Au2 Fe1 In1 O6 [C2/c] by r2SCAN+U => hole eff. mass (b direction) 1.1 m_0, m* of holes at 14° from the c-axis 2.5 m_0, hole effective mass at 14° from the a* axis 6.3 m_0
TaFeCo [Imma] by r2SCAN meta-GGA => shortest Fe–Fe distance 2.38 Å, minimum Fe–Co interatomic distance 2.39 Å, minimum Ta–Fe interatomic distance 2.74 Å
In6 La1 Pd4 [P-6m2] by r2SCAN meta-GGA => computed energy band gap 0.00 eV
K1 Pt2 Se3 [R-3m] by r2SCAN+rVV10 shifted to the HSE06 gap => n(0) 3.03, high-frequency dielectric constant 9.16, refractive index n (λ = 589 nm) 3.91, Δn (long-wavelength limit) 0.659, birefringence (λ = 589 nm) 1.762, absorption threshold for vertical transitions at α = 1 μm⁻¹ 1.61 eV
cubic double perovskite Sr2CdWO6 [Fm-3m] by r2SCAN meta-GGA => Cd 4d PDOS per atom integrated over occupied states 9.9, mean energy of the filled cadmium 4d states measured from the valence band edge -6.08 eV, W 5d PDOS per atom integrated over occupied states 3.0, mean energy of the filled tungsten 5d states measured from the valence band edge -4.42 eV, O 2p PDOS per atom integrated over occupied states 5.1, mean energy of the filled oxygen 2p states measured from the valence band edge -2.27 eV
Ga1 Ni1 Y2 [P4/mmm] by r2SCAN meta-GGA => mean Bader effective charge Q_B of Y 1.50 e, mean Bader effective charge Q_B of Ni -1.59 e, mean Bader effective charge Q_B of Ga -1.40 e
F6 Mg1 Na2 Ni1 [P21/c] by r2SCAN+U => m_e* 23.00 m_0
O1 Rb6 Te2 [P-3m1] by r2SCAN+rVV10 => unsigned quadrupole coupling constant (QCC) of O 1.78 MHz, O NQR frequency ν_NQR (highest line) 0.534 MHz, electric field gradient (EFG) V_zz at tellurium nuclei -2.08 ×10²¹ V/m², EFG asymmetry parameter η at the Te site 0.00
Ba1 Ge1 Ir2 P1 [I4mm] by r2SCAN meta-GGA => cell volume per atom 21.0 Å3/atom
Ir4 Sc4 Y5 [I4/m] by r2SCAN meta-GGA => mean Bader effective charge Q_B of Y 1.42 e, mean Bader effective charge Q_B of Sc 1.25 e, mean Bader effective charge Q_B of Ir -3.02 e
P1 S1 Ti2 [R3m] by r2SCAN meta-GGA => unscreened Drude plasma energy 3.83 eV, lowest of the three principal unscreened plasma energies 3.67 eV, lowest plasmon energy 20.65 eV, plasmonic figure of merit −ε′/ε″ at 633 nm 0.39, α_s (opaque sample) 46 %, T_vis of a 10 nm film 38 %
Mg1 P1 Ru1 [P4/nmm] by r2SCAN meta-GGA => ε_2 at 3 eV excluding the intraband (Drude) term 11, ε_2 at 5 eV excluding the intraband (Drude) term 8.1
Cu1 Ge1 Mn2 [P4/mmm] by r2SCAN meta-GGA => cell volume per atom 13.7 Å3/atom
C1 Pd1 Ti2 [R3m] by r2SCAN meta-GGA => interband ε_2 averaged over 800–2500 nm 35
Cu1 Sn3 Sr3 [C2/m] by r2SCAN meta-GGA => electric field gradient (EFG) V_zz at copper nuclei 2.06 ×10²¹ V/m², EFG asymmetry parameter η at the Cu site 0.44, unsigned quadrupole coupling constant (QCC) of Cu 10.9 MHz, Cu NQR frequency ν_NQR (highest line) 5.64 MHz
Cl5 Hg2 Pa1 [I4/mmm] by HSE06 hybrid DFT => computed energy band gap 0.00 eV